## Tl2CuIn3S6 (space group R3m, no. 160)
r2SCAN, of the electrons alone, at long wavelengths results
optical index n: 3.117
double refraction: 0.196

## BaPb2P2 (space group R-3m, no. 166)
DFT (r2SCAN) results
formation energy: -0.54 eV/atom

## La3Pd12Sb (space group Im-3m)
a learned potential, which relaxed it where DFT didn't results
average atomic volume at the MLIP-relaxed geometry: 17.47 Å³ per atom
formation energy E_f from a purely MLIP-based relaxation: -0.713 eV/atom
distance to the convex hull for the structure optimised solely with a machine-learnt potential: 53 meV/atom

## LiMgF3 (space group Pnma, no. 62)
DFT (r2SCAN) results
formation energy: -3.53 eV/atom

## Nb2N3 (space group R-3c, no. 167)
DFT (r2SCAN) results
formation energy: -1.05 eV/atom

## LiGaTeS (space group Pna2_1, no. 33)
at 0 K, r2SCAN results
maximum clamped Pockels coefficient r^S: 1.55 pm/V
n³r^S/ε in the optimum orientation (ε ∥ applied field): 2.44 pm/V
largest n³r at constant strain: 19.6 pm/V

## Ca2RuH4 (space group I4/mmm)
DFT (r2SCAN) results
formation energy: -0.56 eV/atom

## sulvanite Cu3NbTe4 (space group P-43m, no. 215), temperature: 300
Boltzmann equation in PET-OMAD (on a structure that the potential relaxed and DFT didn't) results
mean LTC at room temperature (phonon Boltzmann equation, machine-learned force field): 4.58 W m⁻¹ K⁻¹

## LaPS (space group Pnma, no. 62)
r2SCAN+rVV10 results
frequency of the softest optical mode at the Brillouin-zone center: 46 1/cm
highest zone-centre vibrational frequency including the LO shift: 441 1/cm
wavenumber of the lowest infrared-active vibration: 116 1/cm
birefringence Δn at zero frequency: 0.15

## ReCuAl (space group P4/nmm)
r2SCAN+rVV10 results
degree of current spin polarization (negative when minority-spin dominated): 0.0 %
rms electron velocity at the Fermi level: 5.54 10⁵ m/s
minimum plasma energy ħω_p over all directions: 1.58 eV
bulk resistivity times mean free path, ρ0λ: 15.9 10⁻¹⁶ Ω m²
ρ × λ (best axis): 11.2 10⁻¹⁶ Ω m²
resistivity scaling figure of merit ρ0 × λ (worst axis): 96.1 10⁻¹⁶ Ω m²

## InPbPSe (space group P3m1, no. 156)
rev-vdW-DF2 results
formation energy: -0.27 eV/atom

## Sc2TlC (space group P63/mmc), wavelength: 633, thickness: 10
DFT (r2SCAN) results
minimum plasma energy over polarizations: 0.58 eV
power reflection coefficient at 633 nm: 53 %
LSPR quality factor −ε′/ε″ (λ = 633 nm): 0.00
lightness in CIE L*a*b* colour space: 75
a*: 2
yellowness (b*): 8

## PtGeSe (space group P213)
r2SCAN+rVV10 results
calculated minimum vertical gap between the valence and conduction bands: 1.31 eV

## NbOI2 (space group C2, no. 5)
derived from perturbation theory for the dielectric response (r2SCAN) results
birefringence in the layer plane: 0.408

## Sc3ZrSb2 (space group I4/mmm)
DFT (r2SCAN) results
remark: the magnetic order is undecided
magnetic moment: 0.06 μ_B/atom

## LiScSe2 (space group P3m1, no. 156)
hybrid DFT (HSE06) results
calculated minimum vertical gap between the valence and conduction bands: 3.12 eV

## NbHSe2 (space group P6_3/mmc, no. 194)
hybrid DFT (HSE06) results
calculated minimum vertical gap between the valence and conduction bands: 2.58 eV

## K5P3S8 (space group P1, no. 1)
HSE06+D3 results
V/N: 25.3 Å³ per atom

## GaMo3Te3 (space group P6_3/m, no. 176)
DFT (r2SCAN) results
magnetic moment: 0.00 μ_B/atom

## Cs2TeI4 (space group P4/mmm, no. 123), gap: HSE06, wavelength: 589, thickness: 500
r2SCAN+rVV10 results
calculated Kane energy parameter of the lowest vertical band-to-band transition: 0.00 eV

## PbLaAuF8 (space group I-4, no. 82)
DFT (r2SCAN) results
magnetic moment: 0.00 μ_B/atom

## In2(TeO3)3 (space group Pnma, no. 62)
hybrid DFT (HSE06) results
calculated energy gap: 4.33 eV

## LuYAl2O6 (space group Pmc2_1, no. 26)
DFT (r2SCAN) results
V/N: 10.1 Å³ per atom

## CsRbPtC2 (space group P3m1, no. 156), temperature: 300, carriers: holes, doping: 19
r2SCAN's bands with HSE06's correction to the gap (with spin-orbit coupling) results
calculated band gap with SOC: 1.71 eV